Calculated properties

## Nd3FeO6 (Cmc21), at 600 K
r²SCAN+U results
cubic force at classical thermal amplitudes (% of harmonic): 24
% of heat-carrying phonon scattering from 4ph processes: 10
off-diagonal contribution to lattice thermal conductivity in percent: 22